crystal & case & functional & remark & isotropic hyperfine constant A_iso of ¹¹⁵In [MHz] & smallest-magnitude eigenvalue of the In-115 hyperfine matrix [MHz] & ¹¹⁵In A-tensor principal value (middle by absolute value) [MHz] & principal ¹¹⁵In hyperfine coupling constant of greatest magnitude [MHz] \\
\hline
low-density amorphous structure of InGaZnO4 at 5.24 grams per cubic centimetre & In atom (neighbours O at 2.06, 2.13, 2.17, 2.18, 2.28 and 2.42 Å; nearest metal In at 3.28 Å; 4.45 Å from the defect) at an O vacancy (charge +1; the missing O was bonded to 2 In and 2 Zn; nearest metals In at 1.8 Å, In at 2.1 Å, Zn at 2.2 Å, Zn at 2.3 Å and Ga at 3.4 Å) & LAK on r2SCAN geometries & not checked against measurements; a learned potential made the glass; the isotropic part lacks core polarization; this form is never the stable one in HSE06 & 50.4 & 47.6 & 48.1 & 55.4 \\